monoclinic Ga4SnTe7 [Pc]
functional: r2SCAN+rVV10
volume: 33.4 Å³ per atom

tetragonal HfRh2IrB [P4/mmm]
functional: r2SCAN
volume: 13.9 Å³ per atom

tetragonal Nb2Sn [I4/mmm]
functional: r2SCAN
volume: 19.1 Å³ per atom

rhombohedral Na3Sc3USe8 [R-3m]
functional: r2SCAN+rVV10
volume: 24.6 Å³ per atom

tetragonal K2PaNbO6 [P4mm]
functional: r2SCAN
volume: 14.9 Å³ per atom

Y2ScCuAl3Ge2 [Amm2]
functional: r2SCAN
volume: 18.8 Å³ per atom

monoclinic Na2PbRhF8 [P2/m]
functional: r2SCAN
volume: 14.9 Å³ per atom

orthorhombic YCu6Zn6 [Immm]
functional: r2SCAN
volume: 13.9 Å³ per atom